Computed values

With r2SCAN ΔSCF, we obtain for a substitutional tin dopant neighboring fluorine at an interstitial site in germanium (at the measured lattice, charge -1, atom: Ge with 3 Ge at 2.42 to 2.45 Å, 1 Sn at 2.58 Å and 1 F at 2.94 Å, 2.6 Å from the defect) (remark: such values missed their lab check; one k-point can split like atoms by about 0.3 eV) a Ge 2p core-electron binding energy shift (ΔCEBE) relative to the pristine lattice of -0.45 eV, an initial-state Ge 2p binding-energy shift with respect to the pristine crystal of -0.42 eV and a final-state contribution to the Ge 2p core-level shift relative to the perfect crystal of -0.03 eV. Calculations on amorphous In-Ga-Zn-O (In:Ga:Zn = 2:1:1) (defect-free, quenched sample 1) with LAK ΔSCF on r2SCAN geometries (remark: such values missed their lab check; a learned potential made the glass) yield a change in mean BE(O 1s) − mean BE(In 3d) vs. crystalline In2O3 of 0.00 eV, an offset of the mean oxygen 1s minus gallium 2p binding-energy difference from the crystalline beta-Ga2O3 value of -0.33 eV and a change in mean BE(O 1s) − mean BE(Zn 2p) vs. crystalline ZnO of -0.42 eV. Calculations on Si (Fd-3m) doped with 0.463 at.% substitutional Sb (2.3×10²⁰ cm⁻³) (periodic array of neutral dopants, at the undoped r2SCAN lattice, no spin-orbit coupling) with r²SCAN (remark: the same calculation in HSE06 missed its lab check) yield an EF relative to the VB edge of 0.888 eV, an electron optical effective mass of 0.312 mₑ and an unscreened plasma frequency of 1.01 eV. Calculations on an N atom (in C11H24N3Zr; bonded to 2 C and Zr; accepting an H bond from O; one of 2 alike) of reacted ZrCp(NMe2)3 (turned into C11H24N3Zr (with H from the slab, on O)) on α-cristobalite SiO2(101) with 4.9 single silanols per nm² (coverage 0.61 per nm²) with r2SCAN+rVV10 (remark: other products may be lower) yield a shortest N–C bond length of 1.45 Å, a distance from N to its farthest bonded C neighbor of 1.46 Å, a N-Zr bond distance of 2.19 Å, a H···A contact length of the accepted hydrogen bond (D = O) of 1.69 Å and a height above the topmost non-hydrogen atom of the adsorbate-free surface of 1.8 Å. Calculations on the reaction Ru(C6H6)(chd)* + O* → Ru(C6H6)* + cyclo[CH(O)CH2CH2CHCHCH]* on Ru(0001) (chd: 1,3-cyclohexadiene) with r2SCAN+rVV10//rev-vdW-DF2 (remark: this method puts whole depositions too far uphill) yield a reaction energy E_rxn, non-interacting separate adsorbates of -1.48 eV. Calculations on H3PO4-assisted hydrolysis of the Si–N bond in the SiCN cluster model Si(CH2SiH3)(OH)2-NHSiH3 in aqueous solution (3 further explicit waters, etchant at 1 mol/L, associative path) with ωB97M-V/SMD//B3LYP-D4 (remark: this method missed its lab check; ωB97M-V's Si-N barriers are far below those from measured etch rates) yield a Gibbs free energy barrier at 25 °C (largest rise from the reactants or any preceding minimum) of 41.8 kJ/mol, a lg(k/s⁻¹) per bond from Eyring theory at 25 °C and c(etchant) = 1 mol/L of 5.5 and a log_10 of the per-bond second-order Eyring rate constant (M⁻¹ s⁻¹) at 25 °C in the dilute limit of 5.5. Calculations on SiH2I2 adsorbed on Si(111) with monolayer CH3 termination of the top Si atoms (coverage 0.87 per nm², intact) with ωB97M-V//r2SCAN+rVV10 (remark: not checked against measurements) yield an adsorption energy, defined as E(adsorbate/surface) − E(surface) − E(free adsorbate) of -0.41 eV. Calculations on cleavage of hydrogen from surface-bound CH3CHCH2, with CH3CHCH and H both staying adsorbed, on NiSi2(111) terminated by silicon with rev-vdW-DF2 yield a d(C–H) at the transition state for the bond being cleaved of 1.70 Å, an abs(ν_imag) at the TS, rigid slab of 623 cm⁻¹, a net charge on the adsorbate at the saddle point (Bader partitioning) of -1.56 e and a ZPE difference between transition state and initial state of -0.18 eV. Calculations on the reaction O-H* + Hf(MeCp)2Me(OMe) → O-Hf(MeCp)2(OMe)* + CH4 (Hf(MeCp)2Me(OMe) = methoxo(methyl)bis(methylcyclopentadienyl)hafnium) on a-Ta2O5 (4.7 OH/nm²) (1.27 nm² cell, gas at 10 Pa) with transition-state theory on ωB97M-V//r2SCAN+rVV10 (remark: r2SCAN+rVV10 missed its lab check on sticking probabilities; one patch of a glass that a learned potential made; the adsorbed molecule has a nearly broken bond; the slab has a lower form) yield a log10(net TOF / s⁻¹) at 150 °C, without competing reactions of 4.1, a log10(net TOF / s⁻¹) at 250 °C, without competing reactions of 4.1, a log10(net TOF / s⁻¹) at 350 °C, without competing reactions of 4.0 and a log10(net TOF / s⁻¹) at 450 °C, without competing reactions of 3.8. Calculations on the gas-phase reaction Ta((CH3)3CN)(N(CH3)2)3 → Ta((CH3)3CN)(CH3NCH2)(N(CH3)2) + HN(CH3)2 with ωB97M(2)//PBE0-D3(BJ) (remark: the same calculation in ωB97M-V missed its lab check on main-group barriers; the saddle lies below the separated products) yield an activation enthalpy at 298 K (one step) of 159.4 kJ/mol. With RPBE, we obtain for Ag/Co(0001) (single adatom) a d_min(adatom–Co) at the saddle point of the lowest-energy hopping path of 2.60 Å, a transition-state height above the clean surface's topmost atom, for the lowest-barrier hop of 2.23 Å, a net atomic charge from Bader analysis at the saddle of the easiest hop of 0.00 e and a magnitude of the adatom's Hirshfeld spin moment at the transition state of the lowest-barrier hop of 0.00 μB. With ωB97M-V//ωB97X-D3(BJ), we obtain for gaseous IrBr3⁺ (quartet, cation of: iridium tribromide) (remark: a ground state's spin is unsure) a doublet-state electronic energy with respect to the quartet state of 0.03 eV. Calculations on the aqueous cleavage of the Si-N bond of Si(NH2)2F-NHSiH3 (a cluster model of silicon nitride) by F⁻ with NH4⁺ (3 further explicit waters, etchant at 1 mol/L, its parts already together, associative path) with ωB97M-V/SMD//B3LYP-D4 (remark: this method missed its lab check; probably overstates the barrier, as another protonated group would leave first; ωB97M-V's Si-N barriers are far below those from measured etch rates) yield a maximum Gibbs energy rise from the reactants or any on- or off-path minimum to a later transition state at 25 °C of 41.0 kJ/mol and a log10 of the per-bond transition state theory rate in s⁻¹ at 25 °C with 1 M preformed etchant complex of 5.6. With r²SCAN, we obtain for a C vacancy near the interface of SiO2 on the polar faces of 4H-SiC (0.6 Å into the 4H-SiC from interface 2, the C face, (000-1), of 4H-SiC against SiO2, at a site bonded to 4 Si) (remark: one site in one model; the same calculation in HSE06 missed its lab check) an ε(0/-1) − E_VBM, 4H-SiC of 2.47 eV. Calculations on polar Pca2₁ HfO2 with cation-site fractions of 3.12% La and 3.12% Ta (stress-free, one quasi-random Hf30LaTaO64 cell, uniform polarization reversal with the polar and spacer layers swapping roles) with GGA-PBEsol (remark: not checked against measurements) yield an E_reversed − E_initial (dopants fixed in place) of 0.2 meV per formula unit and a ½ΔP on switching, c-axis component of 53.4 μC/cm2. With ωB97M-V/SMD//B3LYP-D4, we obtain for the aqueous cleavage of the Si-Si bond of SiH2(OH)-SiH2CH3 (a cluster model of carbon-doped silicon) by F⁻ (3 further explicit waters, etchant at 1 mol/L, associative path) (remark: this method missed its lab check; no saddle was found, so a constrained structure stands in for it) an electronic energy of the Si–F bond-forming first transition state with respect to the separated reactants of -15.5 kJ/mol.